- SiC (P6<sub>3</sub>mc, #186), (6,2) 2SSF on (0001), 4H polytype, Zhdanov numbers counted towards the Si face, under 2% tensile biaxial strain in the plane, repeated every 50 Å: TASK on r²SCAN geometries (remark: not checked against measurements) calculated BGN 0.771 eV, valence band edge shift with respect to the perfect crystal 0.017 eV, conduction band offset relative to the perfect crystal (positive upward) -0.754 eV
- AlSb (F-43m, #216), coherent twin boundary with (111) as the twin plane, a rotation twin, under 3% tensile strain along the plane's normal, counting the work against that constant stress, repeated every 36 Å: DFT (r2SCAN) (remark: not checked against measurements) calculated BGN 0.017 eV, valence band edge shift with respect to the perfect crystal 0.011 eV, conduction band offset relative to the perfect crystal (positive upward) -0.006 eV
- GaN (P6<sub>3</sub>mc, #186), IDB*-type inversion domain boundary on the (10-10) plane, under 3% tensile strain along the plane's normal, counting the work against that constant stress, repeated every 32 Å: HSE06 on r²SCAN geometries (remark: not checked against measurements; a shift away from the gap comes only from the repetition) calculated BGN -0.014 eV, valence band edge shift with respect to the perfect crystal -0.007 eV, conduction band offset relative to the perfect crystal (positive upward) 0.008 eV
- BN (F-43m, #216), four-layer hexagonal inclusion on (111), both faces together, repeated every 52 Å: DFT (r2SCAN) (remark: not checked against measurements; a shift away from the gap comes only from the repetition) calculated BGN 0.051 eV, valence band edge shift with respect to the perfect crystal 0.084 eV, conduction band offset relative to the perfect crystal (positive upward) 0.033 eV
- ZnS (F-43m, #216), coherent twin boundary with (111) as the twin plane, a rotation twin, under 3% tensile strain along the plane's normal, counting the work against that constant stress, repeated every 36 Å: DFT (r2SCAN) (remark: not checked against measurements; a shift away from the gap comes only from the repetition) calculated BGN -0.004 eV, valence band edge shift with respect to the perfect crystal 0.002 eV, conduction band offset relative to the perfect crystal (positive upward) 0.006 eV
- CdSe (P6<sub>3</sub>mc, #186), IDB*-type inversion domain boundary on the (10-10) plane, after sliding sideways from the ideal structure, repeated every 30 Å: TASK on r²SCAN geometries (remark: not checked against measurements; a shift away from the gap comes only from the repetition) calculated BGN -0.012 eV, valence band edge shift with respect to the perfect crystal 0.009 eV, conduction band offset relative to the perfect crystal (positive upward) 0.021 eV
- InN (P63mc), I2 stacking fault on (0001), repeated every 52 Å: TASK on r²SCAN geometries (remark: not checked against measurements) calculated BGN 0.086 eV, valence band edge shift with respect to the perfect crystal 0.051 eV, conduction band offset relative to the perfect crystal (positive upward) -0.035 eV
- BAs (F-43m, #216), intrinsic stacking fault (ISF) on (111), under 3% tensile strain along the plane's normal, counting the work against that constant stress, repeated every 48 Å: DFT (r2SCAN) (remark: not checked against measurements; a shift away from the gap comes only from the repetition) calculated BGN 0.002 eV, valence band edge shift with respect to the perfect crystal 0.038 eV, conduction band offset relative to the perfect crystal (positive upward) 0.036 eV
- Ge (P6<sub>3</sub>/mmc, #194), cubic stacking band of 4 layers on (0001), both faces together, repeated every 59 Å: HSE06 on r²SCAN geometries (remark: not checked against measurements; a shift away from the gap comes only from the repetition) calculated BGN -0.031 eV, valence band edge shift with respect to the perfect crystal -0.022 eV, conduction band offset relative to the perfect crystal (positive upward) 0.009 eV
- GaP (F-43m), extrinsic stacking fault on (111), repeated every 50 Å: HSE06 on r²SCAN geometries calculated BGN 0.020 eV, valence band edge shift with respect to the perfect crystal 0.020 eV, conduction band offset relative to the perfect crystal (positive upward) 0.000 eV, calculated band gap of the perfect crystal 2.258 eV
- CdTe (F-43m), antiphase boundary on (110), after sliding sideways from the ideal structure, under 2% tensile biaxial strain in the plane, repeated every 30 Å: TASK on r²SCAN geometries (remark: not checked against measurements) calculated BGN 0.782 eV, valence band edge shift with respect to the perfect crystal 0.572 eV, conduction band offset relative to the perfect crystal (positive upward) -0.210 eV
- InP (P6<sub>3</sub>mc, #186), Holt-type inversion boundary lying in the (10-10) plane, after sliding sideways from the ideal structure, repeated every 29 Å: TASK on r²SCAN geometries (remark: not checked against measurements) calculated BGN 0.485 eV, valence band edge shift with respect to the perfect crystal 0.356 eV, conduction band offset relative to the perfect crystal (positive upward) -0.129 eV
- Si (Fd-3m, #227), intrinsic stacking fault (ISF) on (111), under 3% tensile strain along the plane's normal, counting the work against that constant stress, repeated every 45 Å: TASK on r²SCAN geometries (remark: not checked against measurements; a shift away from the gap comes only from the repetition) calculated BGN 0.010 eV, valence band edge shift with respect to the perfect crystal 0.054 eV, conduction band offset relative to the perfect crystal (positive upward) 0.044 eV
- ZnO (P6<sub>3</sub>mc, #186), IDB*-type inversion domain boundary on the (10-10) plane, under 2% tensile biaxial strain in the plane, repeated every 30 Å: DFT (r2SCAN) (remark: not checked against measurements; a shift away from the gap comes only from the repetition) calculated BGN -0.010 eV, valence band edge shift with respect to the perfect crystal 0.004 eV, conduction band offset relative to the perfect crystal (positive upward) 0.014 eV
- InAs (F-43m), coherent twin boundary on (111), a rotation twin, under 3% compressive strain along the plane's normal, counting the work against that constant stress, repeated every 34 Å: TASK on r²SCAN geometries (remark: not checked against measurements; a shift away from the gap comes only from the repetition) calculated BGN -0.014 eV, valence band edge shift with respect to the perfect crystal -0.003 eV, conduction band offset relative to the perfect crystal (positive upward) 0.011 eV
- AlP (F-43m), antiphase boundary on (110), after sliding sideways from the ideal structure, repeated every 29 Å: HSE06 on r²SCAN geometries (remark: not checked against measurements) calculated BGN 0.710 eV, valence band edge shift with respect to the perfect crystal 0.640 eV, conduction band offset relative to the perfect crystal (positive upward) -0.070 eV, calculated band gap of the perfect crystal 2.281 eV
- InSb (F-43m), coherent twin boundary on (111), a rotation twin, repeated every 34 Å: HSE06 on r²SCAN geometries (remark: not checked against measurements; the cell has little or no gap; a shift away from the gap comes only from the repetition) calculated BGN -0.010 eV, valence band edge shift with respect to the perfect crystal -0.002 eV, conduction band offset relative to the perfect crystal (positive upward) 0.009 eV
- ZnTe (F-43m, #216), shifted (110) antiphase boundary, after sliding sideways from the ideal structure, repeated every 30 Å: HSE06 on r²SCAN geometries (remark: not checked against measurements; a shift away from the gap comes only from the repetition) calculated BGN 0.044 eV, valence band edge shift with respect to the perfect crystal 0.075 eV, conduction band offset relative to the perfect crystal (positive upward) 0.031 eV
- BP (F-43m, #216), (110) antiphase boundary, repeated every 30 Å: HSE06 on r²SCAN geometries (remark: not checked against measurements) calculated BGN 0.170 eV, valence band edge shift with respect to the perfect crystal 0.032 eV, conduction band offset relative to the perfect crystal (positive upward) -0.138 eV, calculated band gap of the perfect crystal 1.960 eV
- GaSb (F-43m, #216), (110) antiphase boundary, repeated every 30 Å: TASK on r²SCAN geometries (remark: not checked against measurements) calculated BGN 0.214 eV, valence band edge shift with respect to the perfect crystal 0.196 eV, conduction band offset relative to the perfect crystal (positive upward) -0.018 eV
- C (Fd-3m, #227), intrinsic stacking fault (ISF) on (111), under 3% tensile strain along the plane's normal, counting the work against that constant stress, repeated every 49 Å: DFT (r2SCAN) (remark: not checked against measurements; a shift away from the gap comes only from the repetition) calculated BGN 0.003 eV, valence band edge shift with respect to the perfect crystal 0.037 eV, conduction band offset relative to the perfect crystal (positive upward) 0.035 eV
- CdS (F-43m, #216), four-layer hexagonal inclusion on (111), both faces together, repeated every 54 Å: TASK on r²SCAN geometries (remark: not checked against measurements; a shift away from the gap comes only from the repetition) calculated BGN 0.013 eV, valence band edge shift with respect to the perfect crystal 0.027 eV, conduction band offset relative to the perfect crystal (positive upward) 0.015 eV
- ZnSe (F-43m, #216), intrinsic stacking fault (ISF) on (111), under 2% tensile biaxial strain in the plane, repeated every 45 Å: TASK on r²SCAN geometries (remark: not checked against measurements; a shift away from the gap comes only from the repetition) calculated BGN -0.020 eV, valence band edge shift with respect to the perfect crystal -0.007 eV, conduction band offset relative to the perfect crystal (positive upward) 0.013 eV
- BeO (P6<sub>3</sub>mc, #186), intrinsic I<sub>2</sub> fault on the (0001) plane, under 2% tensile biaxial strain in the plane, repeated every 48 Å: HSE06 on r²SCAN geometries (remark: not checked against measurements) calculated BGN 0.091 eV, valence band edge shift with respect to the perfect crystal 0.030 eV, conduction band offset relative to the perfect crystal (positive upward) -0.061 eV, calculated band gap of the perfect crystal 9.124 eV
- AlN (P63mc), I1 stacking fault on (0001), under 3% tensile strain along the plane's normal, counting the work against that constant stress, repeated every 49 Å: TASK on r²SCAN geometries (remark: not checked against measurements) calculated BGN 0.094 eV, valence band edge shift with respect to the perfect crystal 0.063 eV, conduction band offset relative to the perfect crystal (positive upward) -0.031 eV
- GaAs (P6<sub>3</sub>mc, #186), intrinsic I<sub>2</sub> fault on the (0001) plane, repeated every 53 Å: TASK on r²SCAN geometries (remark: not checked against measurements; a shift away from the gap comes only from the repetition) calculated BGN 0.000 eV, valence band edge shift with respect to the perfect crystal -0.008 eV, conduction band offset relative to the perfect crystal (positive upward) -0.007 eV